Calculated properties

| crystal | space group | functional | result |
|---|---|---|---|
| orthorhombic KMn4(PO4)3 | Pnma | r²SCAN+U | electron mass (along a) 0.51 m_e; electron mass (along b) 0.53 m_e; electron mass (along c) 0.56 m_e |
| monoclinic CrOSe | C2/m | r²SCAN | electrons per atom (filled shells, Cr 3d) 4.3; band centre from the valence band top (filled shells, Cr 3d) -2.34 eV; electrons per atom (filled shells, O 2p) 5.0; band centre from the valence band top (filled shells, O 2p) -4.63 eV; electrons per atom (filled shells, Se 4p) 4.2; band centre from the valence band top (filled shells, Se 4p) -2.96 eV |
| triclinic C13H18N4S | P-1 | r²SCAN+rVV10 | mean Bader basin volume (C) 9.6 Å³; mean Bader basin volume (H) 6.6 Å³; mean Bader basin volume (N) 11.2 Å³; mean Bader basin volume (S) 31.8 Å³ |
| Y4MgGa3 | P4/mmm | r²SCAN | electrons per atom (filled shells, Y 4d) 2.2; band centre from the Fermi level (filled shells, Y 4d) -1.87 eV; electrons per atom (filled shells, Ga 4s) 1.2; band centre from the Fermi level (filled shells, Ga 4s) -6.41 eV; electrons per atom (filled shells, Ga 4p) 2.4; band centre from the Fermi level (filled shells, Ga 4p) -2.04 eV |
| tetragonal intermetallic Rh2TiGa | I4/mmm | r²SCAN | electrons per atom (filled shells, Ga 4p) 2.4; band centre from the Fermi level (filled shells, Ga 4p) -3.92 eV |
| triclinic intermetallic Ba2Sn3Bi4 | P-1 | r²SCAN+rVV10 | nearest neighbours (Sn–Sn) 2.88 Å; nearest neighbours (Sn–Bi) 2.98 Å; nearest neighbours (Ba–Bi) 3.63 Å |
| tetragonal lanthanum iron nitride La2FeN2 | I4/mmm | r²SCAN | field gradient Vzz (La) 13.6 ×10²¹ V/m²; field gradient's asymmetry (La) 0.00; quadrupole coupling size (La) 67.9 MHz; highest NQR line (La) 14.5 MHz; field gradient Vzz (Fe) -8.44 ×10²¹ V/m²; field gradient's asymmetry (Fe) 0.00 |
| tetragonal intermetallic Y5Rh4Pt | P4/mmm | r²SCAN | mean Bader charge (Y) 1.64 e; mean Bader charge (Rh) -1.62 e; mean Bader charge (Pt) -1.72 e |
| Ti3Pt4Bi4 | I-42m | r²SCAN shifted to the HSE06 gap | calculated onset above band gap 0.68 eV; onset of direct absorption at 10 per μm 1.55 eV; direct absorption at 589 nm 76 per μm; efficiency of an ideal solar cell 0.5 μm thick by direct absorption 13.0 % |
| rhombohedral intermetallic Mg4AuGa | R-3m | r²SCAN | mean Bader charge (Mg) 1.46 e; mean Bader charge (Au) -2.99 e; mean Bader charge (Ga) -2.87 e |
| tetragonal thorium copper germanide ThCu2Ge2 | I4/mmm | r²SCAN | plasma frequency 3.62 eV; rms Fermi velocity 5.20 ×10⁵ m/s; resistivity times mean free path 21.2 ×10⁻¹⁶ Ω m²; lowest plasma frequency 3.22 eV; highest plasma frequency 3.81 eV; resistivity times mean free path along best axis 20.3 ×10⁻¹⁶ Ω m² |
| tetragonal intermetallic Ca2AuGa4Al3 | P-4m2 | r²SCAN | plasma frequency 4.69 eV; rms Fermi velocity 8.52 ×10⁵ m/s; resistivity times mean free path 20.2 ×10⁻¹⁶ Ω m²; lowest plasma frequency 2.19 eV; highest plasma frequency 5.53 eV; resistivity times mean free path along best axis 14.7 ×10⁻¹⁶ Ω m² |
| monoclinic intermetallic Ta3NbPt | P21/m | r²SCAN | colour CIELAB (L*) 82; colour CIELAB (a*) 0.00; colour CIELAB (b*) 5; colour CIELAB (C*) 5 |
| Pd5CuZn2 | Pbam | r²SCAN | quadrupole coupling size (Zn) 3.34 MHz; highest NQR line (Zn) 1.00 MHz |
| cubic lutetium thallium carbide Lu3TlC | Pm-3m | r²SCAN | band centre from the Fermi level (filled shells, Tl 6p) -1.60 eV; electrons per atom (filled shells, C 2p) 3.4; band centre from the Fermi level (filled shells, C 2p) -2.43 eV |
| NiCo3F8 | P1 | r²SCAN+U | elastic constant (C24) 1.6 GPa; elastic constant (C25) 0.7 GPa; elastic constant (C26) -0.3 GPa; elastic constant (C34) 6.9 GPa; elastic constant (C35) 1.4 GPa; elastic constant (C36) -0.1 GPa |